Q: What does PBE+D3(BJ) give for CrVS4 (space group P-6m2)?
A: The ΔHf is -0.89 eV/atom.

Task: estimate the PBEsol result for Sr2ScNbO6 (space group Amm2).
Answer: ΔHf -3.19 eV/atom

Q: What does PET-OMat-S (machine-learned potential) give for TiIn (space group P4/mmm)?
A: The ΔHf is -0.16 eV/atom.

Q: What does PET-MAD-S 1.6 (machine-learned potential) give for omeiite (OsAs2) (space group Pnnm)?
A: The ΔHf is -0.29 eV/atom.

Q: What does PBE give for CoGaAl (space group F-43m)?
A: The ΔHf is -0.18 eV/atom.

Q: What does PBE give for Si7C4Ge3 (space group Imm2) (remark: doubtful: it includes the strain energy of another functional's geometry)?
A: The ΔHf is 0.27 eV/atom.

Task: estimate the PBE result for B5As2Sb3 (space group R3m).
Answer: ΔHf 0.28 eV/atom

Q: What does PBEsol give for cubic SrF2 (space group Fm-3m)?
A: The ΔHf is -3.96 eV/atom.
When it is measured, the formation enthalpy is -1217.1 kJ/mol (298 K).

Task: estimate the MACE-MPA-0 (machine-learned potential) result for Ba2SnTaO6 (space group P4/mmm).
Answer: ΔHf -2.70 eV/atom

Q: What does r²SCAN give for CdP2 (space group I4122)?
A: The ΔHf is -0.18 eV/atom.

Q: What does PBE give for Ga3Al3As2Sb4 (space group Cm) (remark: doubtful: it includes the strain energy of another functional's geometry)?
A: The ΔHf is -0.23 eV/atom.

Task: estimate the LDA result for CrMoB8 (space group C2/m) (remark: doubtful: it includes the strain energy of another functional's geometry).
Answer: ΔHf -0.25 eV/atom

Task: estimate the r²SCAN result for NiV2 (space group Fm-3m) (remark: doubtful: it includes the strain energy of another functional's geometry).
Answer: ΔHf 0.47 eV/atom

Task: estimate the WC result for SnSiO4 (space group P2) (remark: doubtful: it includes the strain energy of another functional's geometry).
Answer: ΔHf -2.04 eV/atom

Q: What does PBE give for TiTaW2 (space group Pmmm)?
A: The ΔHf is 0.00 eV/atom.

Q: What does PBEsol give for CsLiPb2Br6 (space group P4/mmm)?
A: The ΔHf is -1.17 eV/atom.

Task: estimate the PBE+D3(BJ) result for Ga3AlN2P2 (space group P3m1).
Answer: ΔHf -0.38 eV/atom

Task: estimate the TPSS result for NbVO4 (space group P-6m2) (remark: doubtful: it includes the strain energy of another functional's geometry).
Answer: ΔHf -2.12 eV/atom

Task: estimate the r²SCAN+D3(BJ) result for LiSr3SbO6 (space group R-3c).
Answer: ΔHf -2.68 eV/atom

Task: estimate the PBE+U result for NbMn7O12 (space group Cm).
Answer: ΔHf -2.12 eV/atom

Q: What does PBE give for NbSiC2 (space group P-4m2)?
A: The ΔHf is 0.21 eV/atom.

Task: estimate the PET-OMat-S (machine-learned potential) result for V2MnSi (space group Fm-3m).
Answer: ΔHf -0.25 eV/atom

Q: What does PBE give for In3Ga5Sb8 (space group P3m1)?
A: The ΔHf is -0.11 eV/atom.

Q: What does LDA give for InGaSbAs (space group Cm)?
A: The ΔHf is -0.16 eV/atom.